First-principles data

According to r²SCAN, W2FeB2 (space group Immm) has a formation enthalpy of -0.36 eV/atom.

According to r²SCAN, Ru2GaAlSi (space group I4mm) has a theoretical density of 8.19 g cm⁻³, a decomposition energy ΔEd (compound minus competing phases) of 38 meV/atom, a cohesive energy of 5.36 eV/atom and a DOS at EF of 0.06 per eV per atom.

At the DD-r2SCANH with spin-orbit coupling level, RbAg2VSe3S (space group P1) shows a DD-r2SCANH minimum direct gap minus fundamental gap of 0.43 eV.

According to r²SCAN, Tl2CdO2 (space group P6_3mc) has a theoretical density of 9.60 g cm⁻³, a decomposition energy ΔEd (compound minus competing phases) of 9 meV/atom and a cohesive energy of 3.08 eV/atom.

At the r²SCAN level, PbZrO3 (space group R-3) shows a net spin moment of 0.00 Bohr magnetons per atom.

According to r²SCAN, Sc6WN8 (space group Fm-3m) has a compression modulus of 198 GPa.

According to r2SCAN+rVV10, CaSc7In8Te16 (space group C2/m) has a theoretical density of 5.71 g cm⁻³, a decomposition energy ΔEd (compound minus competing phases) of 41 meV/atom, a cohesive energy of 3.90 eV/atom and a DOS at EF of 0.18 per eV per atom.

At the r2SCAN+rVV10 level, a (110) slab of CsLaTi2O6 (space group Pm-3m) shows a γ_surf of 0.89 J/m2.

According to r2SCAN+rVV10, AgGaP2S6 (space group P312) has an average volume per atom of 20.4 Å³ per atom.

According to an optimally tuned hybrid (PBE-based, with a spin-orbit correction), AsON (space group I2_12_12_1) has a calculated direct–fundamental bandgap difference (optimally tuned hybrid functional) of 0.83 eV.

At the r²SCAN level, a (103) slab of Ta2Re (space group I4/mmm) shows a γ_surf of 3.14 J/m2.

According to r²SCAN, Hf2TaAlC2 (space group P6_3/mmc) has a compression modulus of 181 GPa.